Simulation summary

LuPt (Pnma) was studied in DFT (r2SCAN), where its theoretical band gap equals 0.00 eV.